The (10-10) surface of TaMo5 (P-3m1) (15.5 Å film) was studied in DFT-HSE06 (remark: doubtful: it includes the strain energy of another functional's geometry), where its surface energy γ equals 3.39 J m⁻².

Within DFT-r2SCAN, neutral In on the Ta site (InTa) in TaNi₆In (P4/mmm) (supercell of 32 atoms) is found to have an average outward breathing displacement of the defect's nearest neighbours of 0.042 Å and a maximum change in position of a host atom of 0.046 Å.

Cu on the Cd site (CuCd) in chalcopyrite CdSnAs₂ (1 out of 8) was studied in DFT-r2SCAN, where its lattice constant a equals 6.071 Å, its lattice parameter c equals 12.06 Å, its mean distance between the dopant and its 4 nearest neighbours equals 2.412 Å and its relative change in mean atomic volume equals -2.282 %.

Within HSEsol, Ti on the vanadium site (Ti_V) in HfVS₄ (P-3m1) (1 out of 6) is found to have a net spin magnetisation per cell of 5 Bohr magnetons and a highest spin magnetic moment among all atomic sites of 1.174 Bohr magnetons.

Within DFT-r2SCAN, the (100) surface of BaAgSeF (P4/nmm) (8.6 Å film) is found to have a surface energy γ of 0.62 J m⁻².

Within HSE06+D3(BJ), InAlTe₃ (R3m) is found to have a theoretical electronic band gap of 0.00 eV.

P on the As site (PAs) (site 4 of 4) in Zr₇As₄ (P-1) (1 out of 16) was studied in DFT-HSE06, where its average DOS within approximately ±0.4 eV of the Fermi level equals 0.495 states/eV per atom.

a (110)-oriented SrCa₂Al surface (P4/mmm) (thickness t = 8.0 Å) was studied in DFT (LDA), where its average DOS within approximately ±0.2 eV of the Fermi level equals 0.961 states/eV per atom.

When Cd0.4Zn0.6Te (alloy, zincblende, F-43m) is measured, the optical gap is 1.7 eV (film, direct, thermally evaporated, annealed at 400 C in Ar, UV-VIS-NIR spectroscopy). Within DD-r²SCANH, Se on the Te site (SeTe) (site 4 of 5) in Cd₂Zn₃Te₅ (R3m) (1 out of 20) is found to have a theoretical width of the largest electronic gap close to EF of 1.843 eV and a theoretical gap between the highest occupied and lowest unoccupied levels of 1.843 eV.

Sc3Ru2IrAl3 (P-62m) was studied in DFT-PBEsol, where its average DOS within approximately ±0.2 eV of the Fermi level equals 0.713 states/eV per atom.

MnPO₄ (Pnma) was studied in TASK (remark: not the ground state), where its highest spin magnetic moment among all atomic sites equals 3.901 Bohr magnetons.

HfZr3Pd2 (P4mm) was studied in PET-OMAD-S (machine-learned potential), where its stiffness matrix element C44 equals 69.69 GPa, its Poisson's ratio (Voigt–Reuss–Hill average) equals 0.363, its polycrystalline longitudinal sound velocity equals 4.272 km s⁻¹, its vt (polycrystal) equals 1.983 km s⁻¹ and its θD from the mean sound velocity equals 247.9 K.

Hf on the Mo site (HfMo) (site 2 of 2) in beta′-MoO₃ (1 out of 8) was studied in HSE12, where its theoretical gap between the highest occupied and lowest unoccupied levels equals 2.452 eV, its net spin magnetisation per cell equals 2 Bohr magnetons and its highest spin magnetic moment among all atomic sites equals 0.724 Bohr magnetons.

Within r²SCAN+SOC, neutral H in an interstitial position (Hᵢ) in Mo₂Si₃C₅ (Cm) (30-atom supercell, elemental reference states) (remark: doubtful: it includes the strain energy of another functional's geometry) is found to have a formation energy E_f of 0.72 eV.

Within DFT-r2SCAN, Zr on the Sc site (ZrSc) in Rb₂YScSe₄ (P2/m) (1 out of 4) is found to have a theoretical width of the largest electronic gap close to EF of 1.637 eV and a theoretical gap between the highest occupied and lowest unoccupied levels of 0.156 eV.

Within EAM (force field), a (11-20)-oriented ZrAgAl surface (P6₃/mmc) (thickness t = 6.8 Å) is found to have a surface energy γ of 1.12 J m⁻².